Ba2Y2LiAg3 [I4mm], -1.5% uniaxial strain along [001], other dimensions held by PBEsol => lowest optical phonon frequency at Γ (imaginary shown as negative) 45.97 cm^-1
Ga$_5$PAs$_2$Sb$_2$ [#44] by HSE12s => lowest optical phonon frequency at Γ (imaginary shown as negative) 53.35 cm^-1
Nb$_4$Ta$_3$ [#139], (001) plane strained biaxially by -2.4%, remaining dimensions unchanged by r2SCAN => lowest optical phonon frequency at Γ (imaginary shown as negative) 39.52 cm^-1
SrGeSe$_2$ [#8] by PBEsol => lowest optical phonon frequency at Γ (imaginary shown as negative) -26.14 cm^-1
AlCrMn [#129] by HSE06 => lowest optical phonon frequency at Γ (imaginary shown as negative) 162.8 cm^-1
GaLiCs$_2$Cl$_6$ [#164] by PBEsol => lowest optical phonon frequency at Γ (imaginary shown as negative) 37.83 cm^-1, one-third of the trace of the high-frequency dielectric tensor 3.021, long-wavelength refractive index n$_∞$ averaged over polarisation directions 1.738, optical birefringence (extraordinary minus ordinary) 0.001
palmierite-type Ba3Nb2O8 [R-3m] by HSE06 => lowest optical phonon frequency at Γ (imaginary shown as negative) -57.50 cm^-1
ordered Mg$_{0.8}$Zn$_{0.2}$O [#139] by PET-OMat-S+D3(BJ) (machine-learned potential) => lowest optical phonon frequency at Γ (imaginary shown as negative) 130.6 cm^-1, average lattice thermal conductivity at 300 K 19.50 W/(m K), 300 K lattice thermal conductivity (LTC) transverse to the c axis 22.20 W/(m K), directionally averaged lattice thermal conductivity at 300 K without isotope scattering 20.41 W/(m K)
SnPd [#63] by PBEsol => lowest optical phonon frequency at Γ (imaginary shown as negative) 71.30 cm^-1
Sn3Pt2S8Se2 [P3m1], -1.5% uniaxial strain along [11-20] by PET-OMat-S+D3(BJ) (machine-learned potential) => lowest optical phonon frequency at Γ (imaginary shown as negative) 17.23 cm^-1
PtRh [#141] by HISS => lowest optical phonon frequency at Γ (imaginary shown as negative) -138.5 cm^-1
Mn$_3$MgSeSTe$_2$ [#6] by MACE-MPA-0 (machine-learned potential) (remark: not the ground state) => lowest optical phonon frequency at Γ (imaginary shown as negative) 43.52 cm^-1
ZrGe$_2$O$_6$ [#162] by r2SCAN => lowest optical phonon frequency at Γ (imaginary shown as negative) 181.8 cm^-1, one-third of the trace of the high-frequency dielectric tensor 4.276, long-wavelength refractive index n$_∞$ averaged over polarisation directions 2.068, optical birefringence (extraordinary minus ordinary) 0.004
ZnCu$_2$SiO$_4$ [#12] by PBE0 => lowest optical phonon frequency at Γ (imaginary shown as negative) 113.2 cm^-1
anti-CdI2-type Ti$_2$O by GFN1-xTB (tight binding) => lowest optical phonon frequency at Γ (imaginary shown as negative) 156.7 cm^-1
GaCoF$_6$ [#148] by PBEsol => lowest optical phonon frequency at Γ (imaginary shown as negative) 123.1 cm^-1
NbPt3 [Pm-3m], on the lattice of NbRh3 by PET-OMat-S (machine-learned potential) => lowest optical phonon frequency at Γ (imaginary shown as negative) 119.0 cm^-1
Mg2CdZn3Te6 [P3m1] by PET-OMat-S (machine-learned potential) => lowest optical phonon frequency at Γ (imaginary shown as negative) 20.89 cm^-1
Ag2Rh5 [I4/mmm], +3% uniaxial strain along [001] by PBEsol => lowest optical phonon frequency at Γ (imaginary shown as negative) 62.63 cm^-1
AlZnPdRh [#99], under 6 GPa by HSE06 => lowest optical phonon frequency at Γ (imaginary shown as negative) 132.3 cm^-1
KHF$_2$ [#166] by vdW-DF2 => lowest optical phonon frequency at Γ (imaginary shown as negative) 141.7 cm^-1
RuPbTeO$_6$ [#149], (0001) plane strained biaxially by +2% by HSE06 => lowest optical phonon frequency at Γ (imaginary shown as negative) 63.15 cm^-1
MgCaSi [#216] by PBEsol+D3 => lowest optical phonon frequency at Γ (imaginary shown as negative) 233.2 cm^-1
Mg3BiClI2 [Pm] by r2SCAN => lowest optical phonon frequency at Γ (imaginary shown as negative) 28.92 cm^-1
Cd3AlB8 [P6/mmm] by PBEsol => lowest optical phonon frequency at Γ (imaginary shown as negative) -68.20 cm^-1
ZnSnSe$_2$ [#160], under 1 GPa by vdW-DF2 => lowest optical phonon frequency at Γ (imaginary shown as negative) 30.32 cm^-1
ordered PtSi$_{0.75}$Ge$_{0.25}$ [#160] by PET-OMAD-S (machine-learned potential) => lowest optical phonon frequency at Γ (imaginary shown as negative) -69.01 cm^-1
CdCa$_3$ [#221] by PET-OMat-S (machine-learned potential) => lowest optical phonon frequency at Γ (imaginary shown as negative) 59.88 cm^-1
LaFeF6 [Fm-3m], -0.8% biaxial strain in the (110) plane by PBEsol => lowest optical phonon frequency at Γ (imaginary shown as negative) -37.58 cm^-1
Mg3SnSe4 [I-42m] by PET-OMAD-S (machine-learned potential) => lowest optical phonon frequency at Γ (imaginary shown as negative) 48.03 cm^-1
Ti4IrAg [P4/mmm] by PET-OMat-S (machine-learned potential) => lowest optical phonon frequency at Γ (imaginary shown as negative) 81.98 cm^-1
CuIrTi [#63] by PBEsol => lowest optical phonon frequency at Γ (imaginary shown as negative) 17.80 cm^-1